Simulation summary

HSE06 (partly with r2SCAN force constants) + T-matrix gives Ga on C's site in 4H-SiC (P63mc) (4H polytype, hexagonal (h) C site, charge +1, 2 unpaired electrons) (remark: not checked against measurements; the defect's scattering is probably a little low; a charged defect's resonance can depend on the cell's size; leaves out scattering by the defect's spin or reorientation; from a small supercell, whose images affect the defect strongly) a first (lowest) phonon-scattering resonance frequency, from phase shifts, whether sharp or broad of 4.1 THz.